Calculated properties

compound, symmetry, case, method, out-of-plane strain normal to (001) [%]
FePt3 intermetallic, P4/mmm, +0.75% biaxial strain in the (001) plane, PBEsol, -0.910
SrRuO3 (strontium ruthenium oxide), I4/mcm, -1.2% biaxial strain in the (001) plane, PBE, 1.021
HfVO4, I-4m2, -3% biaxial strain in the (001) plane, PBE, 4.596
Sr2BiAsO6, I4/m, -1.5% biaxial strain in the (001) plane, PBE, 1.068
CaNi2O4 (calcium nickel oxide), I4_1/a, +1.2% biaxial strain in the (001) plane, PBEsol, -0.647
BaSrHf2O6 (barium strontium hafnium oxide), P4/mmm, -3% biaxial strain in the (001) plane, r2SCAN, 1.554
GeSi7, P-4m2, -1% biaxial strain in the (001) plane, PBE, 0.739
KGdIr2Se6 (potassium gadolinium iridium selenide), P4/mmm, +2.4% biaxial strain in the (001) plane, PBE, -2.155
Sr2ZrSnO6, I4/m, -0.75% biaxial strain in the (001) plane, r2SCAN, 0.464
ZrCuSi2 (zirconium copper silicide), P4/nmm, -1% biaxial strain in the (001) plane, PBE, 1.018
WNbCo6, P4/mmm, +1.2% biaxial strain in the (001) plane, r2SCAN, -1.102
MoTiTe4 (molybdenum titanium telluride), P4/mmm, -0.75% biaxial strain in the (001) plane, PBEsol, 0.933
ZrAgZnC2 (zirconium silver zinc carbide), I-4m2, -1.6% biaxial strain in the (001) plane, PBE, 1.162
BaMn2As2 (barium manganese arsenide), I4/mmm, +0.5% biaxial strain in the (001) plane, PBEsol, -0.477
HfWCoSi2 (hafnium tungsten cobalt silicide), I-4m2, +3% biaxial strain in the (001) plane, PBEsol, -3.453
ZnIn2Te4 (zinc indium telluride), I-4, +0.8% biaxial strain in the (001) plane, PBE, -0.746
RuCoSnAl intermetallic, P4mm, +1% biaxial strain in the (001) plane, PBE, -0.715
InAlSb2 (indium aluminum antimonide), P-4m2, -0.75% biaxial strain in the (001) plane, PBE, 0.725
Fe2Co2PtNi intermetallic, P4mm, +1.2% biaxial strain in the (001) plane, PBE, -1.759
MgAg2GeTe4, I-4, -0.8% biaxial strain in the (001) plane, PBEsol, 1.111
Mn3Co3Sn2 intermetallic, P-4m2, -0.8% biaxial strain in the (001) plane, PBEsol, 0.925
W6RhPt intermetallic, P4/mmm, -1% biaxial strain in the (001) plane, r2SCAN, 1.431
K2NiF4-type Sr2SnO4, I4/mmm, -1.5% biaxial strain in the (001) plane, PBE, 0.998
CdIn2Se4 (cadmium indium selenide), I-42m, +2.4% biaxial strain in the (001) plane, PBEsol, -2.767
Ba2TiSnO6 (barium titanium tin oxide), P4mm, -1% biaxial strain in the (001) plane, PBE, 0.962
BaPbSr2Hf4O12, I4/mmm, +1% biaxial strain in the (001) plane, r2SCAN, -0.474
α-Ta5Si3, I4/mcm, +0.8% biaxial strain in the (001) plane, r2SCAN, -0.564
Ba2ZrTiO6 (barium zirconium titanium oxide), P4/mmm, -1.5% biaxial strain in the (001) plane, PBE, 0.967
Na4Ag4SeSTe2, I4mm, +3.6% biaxial strain in the (001) plane, r2SCAN, -3.197
t-HfO2, -, +0.8% biaxial strain in the (001) plane, PBEsol, -0.318
chalcopyrite CuGaTe2, -, +1.6% biaxial strain in the (001) plane, PBE, -1.737
MnO2 (manganese oxide), P4_2nm, -1% biaxial strain in the (001) plane, PBE, 0.777